{"compound": "zinc-blende InP", "system": "Si_In-Va_P pair, charge +1, Cs symmetry, local vibrational mode: the highest of 5", "method": "r²SCAN", "²⁸Si→³⁰Si isotope shift of the harmonic frequency for the defect's Si atom [1/cm]": -8.0}
{"compound": "Ge(100)-(2×1) with every dimer capped by one OH and one H, the OH groups aligned on one side of the row", "system": "C atom (in C6H18N3Zr; bonded to 3 H and N; one of 6 alike) of the adsorbed product of the step O-H* + Zr(NMe2)4 → O-Zr(NMe2)3* + HNMe2, coverage 0.78 per nm²", "method": "r²SCAN on r²SCAN+rVV10 geometries", "remark": "the product may have lower forms", "ground-state QTAIM charge of C [e]": 0.35, "net Bader charge of the core-ionized carbon atom, core-hole charge included [e]": -0.76, "screening electrons gained by the adsorbate with the core hole (Bader count, which overstates charge transfer)": 0.12, "difference between the highest and lowest initial-state C 1s shifts of like atoms [eV]": 0.40}